compound	space group	system	method	EA [eV]
(11-20) PbSnO2 surface	#160	3.8 Å thick film	DFT-PBEsol	2.5